DFT results

crystal; space group; case; method; remark; electron affinity χ [eV]; measured
Al4PAs2Sb; P3m1; (11-20) facet, slab thickness = 6.1 Å; PBE0@PBE; -; 3.90; -
Si3GeSn2; Imm2; (100) facet, film thickness: 4.2 Å, termination: H; DFT (PBE); -; 3.54; -
Pb5S2Se3; I4/mmm; (100) facet, slab thickness = 4.3 Å; DFT (PBEsol); -; 3.26; -
InAlN2; P3m1; (11-20) surface, 6.6 Å film; DFT (PBEsol); -; 4.43; -
Ga2InN3; Cmc2_1; (100) facet, slab thickness = 5.0 Å; PW91; -; 4.75; -
ZnCd2S2Se; P3m1; (11-20) facet, slab thickness = 6.2 Å; PBE0@PBE; -; 3.50; -
Bi3SbSe2Te4; Cm; (010) facet, slab thickness = 4.3 Å; DFT (PBEsol); -; 3.56; -
YNbO4; P2/c; (001) surface, 5.3 Å film; DFT (PBEsol); -; 3.17; -
SnMgO2; -; sheet; WC; doubtful; 2.47; -
SnSi2Ge3; Imm2; (010) facet, film thickness: 6.1 Å, termination: H; r2SCAN meta-GGA; -; 3.14; -
Bi2Sb2Se3Te3; -; neutral antisite tellurium on the selenium sublattice (next to 1 Bi and 2 Sb) in a sheet, 20-site supercell; HSE06@PBE; doubtful; 4.56; -
InSb3Se2Te4; Pm; two-dimensional (2D) nanosheet, 1L nanosheet; PBE+D3(BJ); doubtful; 4.44; -
AsI3; P-31m; sheet, 2 layers; PBE+D3(BJ); -; 4.01; -
3R-MoSSe; R3m; two-dimensional (2D) nanosheet, 1L nanosheet; HSE06@PBE; doubtful; 3.15; -
InZnScO4; R3m; (11-20) facet, slab thickness = 8.6 Å; DFT (PBE); -; 3.66; -
2H-PbI2; -; two-dimensional (2D) nanosheet, 2-layer slab; DFT-LDA; -; 4.23; -
zinc-blende InSb; -; (110) facet, slab thickness = 4.7 Å; r2SCAN meta-GGA; -; 3.71; electron affinity 4.59 eV (single crystal, (110) face, photoelectric threshold minus gap)
ceria (CeO2); Fm-3m; (111) surface, 9.5 Å film; PBE+D3(BJ); -; 4.47; CeO2 (Fm-3m): electron affinity 4 eV (from conduction band minimum versus vacuum)
Mg2CaSb2; P-3m1; (10-11) facet, slab thickness = 7.1 Å; HSE06 hybrid DFT; -; 3.51; -
α-PtO2; P6_3mc; two-dimensional (2D) nanosheet, 4-layer slab; vdW-DF-cx; doubtful; 5.64; -
Bi2Te2Se; -; two-dimensional (2D) nanosheet; DFT-LDA; doubtful; 4.75; -
rhombohedral Bi; R-3m; (0001) facet, slab thickness = 3.9 Å; DFT (PBEsol); -; 4.22; -
CdSe; -; (10-10) surface slab, around 11 angstroms thick, outermost selenium swapped out for tellurium; HSE06 hybrid DFT; -; 3.95; -
InAlP2; -; (11-20) film, about 8 Å thick ({110} on the underlying cubic axes); HSE03; -; 3.86; -